Calculated properties

one Co atom on a free-standing trigonal-prismatic (1H) NbS₂ monolayer missing one S atom from its upper face, relaxed adsorption geometry, approach from above, periodic sheet of 47 atoms / rev-vdW-DF2 / Φ (atom side): 5.98 eV
methylated amorphous SiO₂ with 2.8 Si-CH₃/nm² and 1.4 OH/nm² (model of SiOCH), reaction [CHO2]* + Ru(tmm)(CO)3 → [CHO2]Ru(tmm)(CO)2* + CO (Ru(tmm)(CO)3 = tricarbonyl(trimethylenemethane)ruthenium) at a full inhibitor layer of HCOOH (bound by HCOOH + OH* → CHO2* + H2O; 1.4 per nm²), less one molecule per cell,, in-plane cell area 1.45 nm², pressure of the gas 10 Pa / transition-state theory on optB88-vdW//r2SCAN+rVV10 (remark: not checked against measurements; from a constrained structure, not a true saddle; one patch of a glass that a learned potential made; the slab may have a lower form; with estimated vibrations) / log10[k(250 °C)/s⁻¹] for the adsorbed precursor state reacting: -4.4
Br-modified H-Si(111) (originally one H on each top Si, 2.6 Br/nm² in place of H), recoil ejection of Br from the surface, topmost Br, bonded to 1 surface Si atom, initial velocity along the outward normal, 1.15 nm² supercell, T = 0 K / r2SCAN molecular dynamics (remark: not checked against measurements) / estimated final outward KE of ejected Br following a recoil of 4.817 eV: 0.19 eV / estimated final outward KE of ejected Br following a recoil of 5.448 eV: 0.97 eV
SiH₃* dissociation to SiH₂* + H* at the (111) surface of copper / RPBE//rev-vdW-DF2 (remark: not checked against measurements) / energy of reaction with all species adsorbed separately: 0.20 eV
PtGe (Pnma), slip by [010] on (101), between atomic planes 1.60 Å apart, axes b < a < c / r²SCAN (remark: not checked against measurements) / unstable stacking fault energy γ_usf with relaxation only normal to the slip plane: 657 mJ/m² / fraction of the full slip at which the generalized stacking fault energy peaks, relaxed only along the normal: 0.5 / maximum restoring stress, relaxation along the plane normal only: 6.60 GPa
gas-phase dissociative ionization e⁻ + V(O)Me → VO + CH3⁺ + 2 e⁻ / ωB97M-V//ωB97X-D3(BJ) (remark: not checked against measurements) / thermodynamic threshold (T = 0 K): 12.14 eV
gas-phase reaction Zr(NMe2)3(hfac) → Zr(NMe2)3 + hfac, hfac: hexafluoroacetylacetonato / a collision-limit estimate on r2SCAN-D4//PBE0-D3(BJ) (remark: not checked against measurements) / maximum possible log10 k∞ at 200 °C, k∞ in s⁻¹: -36.5 / maximum possible log10 k∞ at 300 °C, k∞ in s⁻¹: -26.4 / maximum possible log10 k∞ at 400 °C, k∞ in s⁻¹: -19.4
reaction Hf(CH3NCH2)(N(CH3)2)* → Hf(N(CH3)2)* + CH3NCH2* on Hf/N-terminated HfN(100) / harmonic transition-state theory on RPBE//rev-vdW-DF2 (remark: the program warned about an electronic state; the saddle has no imaginary mode on a rigid slab) / log10 kf(200 °C) in s⁻¹: -10.2 / log10 kf(300 °C) in s⁻¹: -6.2 / log10 kf(400 °C) in s⁻¹: -3.5 / base-10 logarithm of the per-site reverse rate constant in s⁻¹ at 300 °C and unit coverages: 5.4
aqueous conversion of [ZrCl2(OH)3(H2O)]⁻ (octahedral, singlet) to [ZrCl2(OH)3(H2O)2]⁻ (pentagonal bipyramidal, singlet), water in the balanced reaction taken as liquid / r2SCAN-D4/SMD//B3LYP-D4 with no outer waters (remark: not checked against measurements) / standard Gibbs energy change at 25 °C: 28.4 kJ/mol
monoclinic ZrO₂, S_O defect, at the O site with 3 Zr neighbors (average distance 2.09 Å), spin moment 1 μB in the +5 charge state and 0 μB in the +4 charge state, with the +4 charge state in a metastable structure / DD-r2SCAN (remark: it has rearranged away from the named sites; one charge is never the lowest (negative U); an unsure charge correction; the host also self-traps holes; such barriers missed their lab check, and real ones can be far lower) / classical h⁺ capture barrier (CCD curve crossing, q_initial = +4): 0.01 eV / Marcus activation energy for hole capture by the defect in charge state +4: 0.02 eV
free-standing rock-salt (Fm-3m) MgO(210) slab with 5 cation layers, without adsorbed species / r2SCAN+rVV10 (remark: not checked against measurements) / surface energy per unit area (mean of both faces): 2.15 J m⁻² / energy relative to the bulk rock salt (Fm-3m) phase: 1049.5 meV per cation / absolute value of the vacuum-level discontinuity across the film: 0.00 eV
bare β-Si3N4(10-10), recoil ejection of N from the surface, single trajectory, topmost N bonded to 2 Si atoms of the slab and given 10.2 eV of kinetic energy along the outward normal, 1.32 nm² supercell, T = 0 K / r2SCAN molecular dynamics / N restoring force (t = 4.73 fs): 7.41 eV/Å / N restoring force (t = 10.7 fs): 2.94 eV/Å / N restoring force (t = 17.01 fs): 2.24 eV/Å / N restoring force (t = 25.98 fs): 1.37 eV/Å / N restoring force (t = 36.37 fs): 0.88 eV/Å / N restoring force (t = 48.01 fs): 0.51 eV/Å
monoclinic HfO2 (P21/c), N on O's site next to interstitial Li, in its lowest form at each charge / r²SCAN (remark: not checked against measurements) / minimum principal component of the elastic dipole tensor for q = 0 (positive = expansive): -0.2 eV / median of the three elastic dipole tensor eigenvalues for the defect with charge 0 (positive when the crystal tends to expand): 3.5 eV / P1 in the 0 charge state (elastic dipole principal values ordered P1 ≥ P2 ≥ P3, positive for dilatation of the crystal): 10.7 eV
amorphous Ga-Zn oxide (Ga:Zn = 1:5), O atom (neighbours Zn at 1.83 Å (which has 3 O), Zn at 2.00 Å (4 O), Zn at 2.01 Å (4 O), Zn at 2.18 Å (4 O); 2.49 Å from the defect) at an O vacancy (charge +1; the missing O was bonded to 4 Zn; nearest metals Zn at 2.0 Å, Zn at 2.0 Å, Zn at 2.1 Å, Zn at 2.2 Å and Zn at 2.8 Å) / LAK on r2SCAN geometries (remark: a learned potential made the glass; it may ionize in a larger cell; this form is never the stable one in HSE06) / s contribution to the local spin moment in the PAW sphere: 0.005 electrons / p component of the local spin magnetization in the PAW sphere: 0.029 electrons
O-vacancy defect in an a-In-Zn-O film composition of In:Zn = 1:5 (atomic), 150-atom cell, configuration 1 / HISS + transition-state theory with r2SCAN prefactors (remark: a learned potential made the glass; not checked against measurements; the highest saddle's energy is only estimated; corrected for the glass's own relaxation) / log D (base 10, D in cm²/s) at 100 °C with EF pinned at the CBM and trapping in the 0 charge state: -21.7 / log D (base 10, D in cm²/s) at 200 °C with EF pinned at the CBM and trapping in the 0 charge state: -17.4 / log D (base 10, D in cm²/s) at 300 °C with EF pinned at the CBM and trapping in the 0 charge state: -14.5 / log D (base 10, D in cm²/s) at 400 °C with EF pinned at the CBM and trapping in the 0 charge state: -12.4
α-In₂Se₃ monolayer, in a form that is polar, but stacked as AbBaC, on its own relaxed lattice / PBEsol (remark: not checked against measurements) / ΔE relative to the polar phase: 8.99 meV per 5-atom cell
clean (0001) facet of Ru, HfCl4 adsorbed, in-plane cell area 1.01 nm², pressure of the gas 10 Pa / transition-state theory on optB88-vdW//r2SCAN+rVV10 (remark: not checked against measurements) / log10 of the fractional coverage of physisorbed or chemisorbed intact molecules in equilibrium with the gas at 250 °C, not counting reactions: 0.0
hexafluoroacetylacetone (enol) adsorbed on bare CoSi2(111), ending in a Si-Co-Si trilayer, molecularly adsorbed at 0.91 per nm² / vdW-DF2 (remark: not checked against measurements) / energy of adsorption, negative when adsorption is favorable: -0.21 eV
uncovered (111) face of rhodium, Si atom (bonded to 2 N and 2 C) of intact adsorbed SiMe2(NMe2)2, adsorption density 1.01 nm⁻² / PBEsol ΔSCF on r2SCAN+rVV10 geometries (remark: not checked against measurements; the hole is probably overscreened in this small cell) / core-level Si 2p3/2 binding-energy shift (relative to Si bonded to 2 N and 2 C in gaseous SiMe2(NMe2)2, after adding the adsorbate-free surface's work function): 1.08 eV
gas-phase dissociation GeH2(NHMe2)⁺ → GeH(NHMe2) + H⁺ / ωB97M-V//ωB97X-D3(BJ) (remark: not checked against measurements) / dissociation energy (T = 0 K): 9.40 eV
N_O defect in a-In-Ga-O (In/Ga = 1/5), O site originally coordinated by three Ga at 1.91, 2.06 and 2.07 Å and one In at 2.33 Å / HSE06 (remark: a learned potential made the glass; not checked against measurements, and a related check on crystals missed; a single hole may be bound too weakly; one site in one model) / (1+/0) charge transition level below the CBM: 1.38 eV / (0/1-) charge transition level below the CBM: 1.90 eV / (1+/0) charge transition level above the VBM: 1.81 eV / (0/1-) charge transition level above the VBM: 1.29 eV
isolated neutral Sr–W diatomic system, lowest potential curve found, separated-atom asymptote set to zero / scalar-relativistic ωB97M-V (remark: not checked against measurements) / interatomic potential at 0.35 Å: 9518.4 eV / interatomic potential at 0.4 Å: 6532.0 eV / interatomic potential at 0.45 Å: 4603.9 eV / interatomic potential at 0.5 Å: 3273.3 eV / interatomic potential at 0.6 Å: 1715.1 eV / interatomic potential at 0.7 Å: 974.5 eV
InP (P6₃mc), prism-plane stacking fault with (112̄0) fault plane, fault vector 1/2[11̄01] / LDA on r2SCAN geometries (remark: not checked against measurements) / fault energy per unit area: 407 mJ/m²
CH₂CCH₂ adsorbate on Co(0001) / RPBE//rev-vdW-DF2 (remark: the same calculation in rev-vdW-DF2 missed its lab check on binding energies; the program warned about an electronic state) / harmonic Gibbs free energy of adsorption at 10 Pa and 200 °C: 0.62 eV / harmonic Gibbs free energy of adsorption at 10 Pa and 300 °C: 0.89 eV / harmonic Gibbs free energy of adsorption at 10 Pa and 400 °C: 1.15 eV